HSE gives La$_3$Si$_2$O [Cmmm] a computed band-gap energy of 0.0 eV.

r2SCAN+rVV10 gives YSb$_3$Se$_6$ [P2$_1$/m] an atomic volume of 28 Å3/atom.

In experiments on AlN (P63mc), the ionisation energy is 9.5 eV (air-exposed epitaxial film, unchanged after sputter and anneal, synchrotron ARUPS) and the electron affinity is 1.9 eV. HSE06, as a correction to r2SCAN+rVV10 predicts that a (1 1 0)-oriented cubic aluminium nitride surface [F$\bar{4}$3m] has an ionisation energy calculated with HSE06 of 6.88 eV and a depth of the HSE06 conduction band edge below the vacuum level at the most stable surface of 2.32 eV.

r²SCAN predicts that PdZr$_7$O$_{16}$ [P1] has an atomic volume of 11 Å3/atom.

r²SCAN predicts that Ca$_3$MgTe$_4$ [Cmmm] has a heat of formation of -1.7 eV per atom.

r²SCAN gives the (20-21) surface of ZrCo3B2 [P6/mmm] an electron work function of 4.3 eV.

r²SCAN gives GdAlF6 [Fm-3m] (remark: the magnetic order is undecided) a magnetic moment of 0.9 μ_B/atom.

r2SCAN+rVV10 gives a (0 3 1)-oriented AgZnGaTe$_3$ surface [C222$_1$] a surface formation energy of 0.5 J/m^2.

optB86b-vdW predicts that ErSeBr [Pmmn] has a volumetric mass density of 6.06 g/cm^3 and a decomposition energy ΔE$_d$ (compound minus competing phases) of -3 meV atom⁻¹.

r2SCAN+rVV10 predicts that BaNi2Zn9 [I41/amd] has an elastic shear modulus of 35 GPa and an elastic modulus of 92 GPa.

r²SCAN gives $\mathrm{V_{O}}^{0}$ in Y$_3$CuO$_6$ [P$\bar{1}$] (O-rich limit) a defect formation energy of 2.2 eV.

r²SCAN predicts that Hf$_4$GaC$_2$ [Cmcm] has a volumetric mass density of 12.19 g/cm^3, a decomposition energy ΔE$_d$ (compound minus competing phases) of 35 meV atom⁻¹, an atomization energy per atom of 7.05 eV per atom and a Fermi-level density of states of 0.41 per eV per atom.

r²SCAN gives Ca$_4$MgAl$_2$Si$_3$O$_{14}$ [P1] a heat of formation of -3.3 eV per atom.

r²SCAN predicts that Li$_2$SrP$_2$ [I4/mmm] has an atomic volume of 19 Å3/atom.

r²SCAN gives Fe$_4$CoAl$_5$ [P4/mmm] a K$_0$ of 144 GPa.

the study of adsorption in HSE06 (starting from r2SCAN's structures) predicts that a (11$\bar{2}$0)-oriented DyMo$_6$Se$_8$ surface [R$\bar{3}$] has a H adsorption energy (HSE06) of 0.01 eV.

r²SCAN predicts that MgPt$_5$ [Cmmm] has a heat of formation of -0.4 eV per atom.

HSE gives SrAu2SnS4 [I222] a magnetic moment of 0.0 μ_B/atom.

HSE06+D3 predicts that Pb$_{15}$SnO$_{16}$ [Cm] has a magnetic moment of 0.0 μ_B/atom.

r²SCAN gives YSc$_2$Te [Cmcm] a magnetic moment of 0.2 μ_B/atom.

r²SCAN gives MgVO$_3$ [P$\bar{1}$] (element: Li) an average binding energy per Li atom in the voids of 1.69 eV, an average Li insertion potential vs. Li metal of 1.69 V, a volume increase of the Li-filled structure relative to the unfilled host of 4.1 %, a number of Li atoms inserted per formula unit of 0.5 and a ΔE vs. competing phases (Li-filled host) of 68 meV atom⁻¹.

r²SCAN gives a (1 0 0)-oriented Hf$_{15}$MoO$_{32}$ surface [Cm] (remark: may be polar) a surface formation energy of 1.4 J/m^2.

r2SCAN+U predicts that Ba$_2$Ti$_5$O$_9$ [Pmm2] has a magnetic moment of 0.0 μ_B/atom.

RPBE predicts that a (0 1 0)-oriented CaZn surface [Cmcm] (remark: on (010), next to Ca and Zn) has a DFT-RPBE N$_2$ dissociation barrier relative to the adsorbed molecule of 1.45 eV, an E$_a$(N$_2$(g) dissociative adsorption, RPBE) of 1.31 eV, an E$_{ads}$(dissociated N$_2$, adjacent fragments, RPBE) of -0.64 eV and a RPBE energy of the N$_2$ dissociation transition state relative to the gas-phase molecule and clean surface of 1.315 eV.

r2SCANh gives LaAsTe [Pnma] a magnetic moment of 0.0 μ_B/atom.

PET-MAD, on structures that it relaxed and DFT didn't predicts that a (1 3 1)-oriented FeCo$_5$ surface [Cmmm] (remark: on (131), with the saddle 0.14 eV below the gas) has a dissociative adsorption barrier of gas-phase H$_2$O (MLIP, on MLIP-relaxed structures) of 0.00 eV.

HSE gives Na$_2$AsS$_3$ [P2$_1$/c] a computed band-gap energy of 2.9 eV.

r²SCAN gives Cu$_8$Au [I4/mmm] an elastic shear modulus of 54 GPa and an elastic modulus of 145 GPa.

r2SCAN+DMFT at 600 K with a fixed double counting, paramagnetic gives Hf$_2$Re$_3$Mn [P6$_3$/mmc] (double counting: fixed, kelvin: 600) a band gap of the paramagnetic state from DMFT of 0.0 eV and a largest instantaneous local magnetic moment along one axis from DMFT of 2.28 μB.

r2SCAN+rVV10 gives NaMgP [P4/nmm] a volumetric mass density of 2.06 g/cm^3, a decomposition energy ΔE$_d$ (compound minus competing phases) of -102 meV atom⁻¹ and an atomization energy per atom of 2.92 eV per atom.

the study of adsorption in HSE06 (starting from r2SCAN's structures) gives a (01$\bar{1}$8)-oriented Hf$_4$CN$_3$ surface [R$\bar{3}$m] an O adsorption energy (HSE06) of -1.181 eV.

a search for surface states (r2SCAN) gives Hg2BeTe3 [Cmc21] a computed in-gap extent of unoccupied surface states below the bulk CBM of 0.00 eV, a computed energy by which filled surface states extend into the bandgap of 0.00 eV and a computed part of the energy gap E$_g$ taken up by surface states of 0.00 eV.